{"compound": "TlHgKSe", "space_group": "No. 216", "method": "r2SCAN+rVV10", "volume [Å³ per atom]": 28.9}
{"compound": "FeMnScC2", "space_group": "No. 119", "method": "r²SCAN", "interband ε2 (3 eV)": 13, "interband ε2 (5 eV)": 12}
{"compound": "Pb6Se5S", "space_group": "No. 12", "method": "r2SCAN+rVV10", "field gradient Vzz (S) [×10²¹ V/m²]": 0.22, "field gradient's asymmetry (S)": 0.50, "quadrupole coupling size (S) [MHz]": 0.373, "highest NQR line (S) [MHz]": 0.194}
{"compound": "FrAuSe2", "space_group": "P4/mbm", "method": "r2SCAN+rVV10", "energy above hull [meV/atom]": 0.0, "density [g/cm³]": 7.30, "formation energy with spin-orbit coupling [eV/atom]": -0.678}